Calculated properties

We ran r²SCAN on RbNaGeO3 (Pna21) and found that its mean Bader basin volume (Rb) is 24.0 Å³, its mean Bader basin volume (Na) is 8.7 Å³, its mean Bader basin volume (Ge) is 8.0 Å³ and its mean Bader basin volume (O) is 17.1 Å³. When ordered Ba0.5Ca1.5Ga (Cmmm) is calculated with r²SCAN, the largest spin moment within a sphere is 0.20 μB. When CsNaPbCl6 (P312) is calculated with r2SCAN+rVV10 shifted to the HSE06 gap, the refractive index at 589 nm (across c) is 1.76 and the refractive index at 589 nm (along c) is 1.75. When AuCu3-type YIn3 (Pm-3m) is calculated with r²SCAN, the plasma frequency is 6.41 eV, the rms Fermi velocity is 8.79 ×10⁵ m/s and the resistivity times mean free path is 11.4 ×10⁻¹⁶ Ω m². We ran r2SCAN+U+rVV10 on Tl3Co2F7 (C2) and found that its hole mass (along c) is 14 m_e and its hole mass (along b) is 20 m_e. When Y2CoS (Cmcm) is calculated with r²SCAN, the elastic constant (C11) is 144 GPa, the elastic constant (C12) is 47.1 GPa, the elastic constant (C13) is 68.7 GPa, the elastic constant (C22) is 128 GPa, the elastic constant (C23) is 42.2 GPa and the elastic constant (C33) is 150 GPa. We ran r²SCAN on Mg4RhPtIn2 (P-6m2) and found that its interband ε2 (0.5 eV) is 51, its interband ε2 (0.75 eV) is 28, its interband ε2 (1 eV) is 16, its interband ε2 (1.25 eV) is 12, its interband ε2 (1.5 eV) is 10 and its interband ε2 (2 eV) is 16. When AgMn3Sn2S8 (R3m) is calculated with r²SCAN, the log moment slope with log volume is 0.28 and the hydrostatic bulk modulus is 68.5 GPa. When WFeP (Pnma) is calculated with r²SCAN, the net moment is 0.0 μB/atom. When Mg2Ag5In2 (Amm2) is calculated with r²SCAN, the computed band gap is 0.0 eV. We ran r²SCAN on Ag4BiF10 (I4/m) and found that its Curie temperature is 127 K, its mean field temperature is 184 K, its Curie Weiss temperature is 184 K and its magnon bandwidth is 199 meV. We ran r²SCAN on BaIr2Ga2 (I4/mmm) and found that its permittivity at 633 nm (ε1) is 3.6 and its permittivity at 633 nm (ε2) is 20.